DFT results

DFT-PBEsol predicts that the (11-20) O₃Sc₂ surface (R3m) (10.2-Å-thick slab) has a calculated smallest valence-to-conduction band gap at the same k-point of 3.803 eV. As measured, bulk O3Sc2 (Ia-3) has a band gap of 5.7 eV.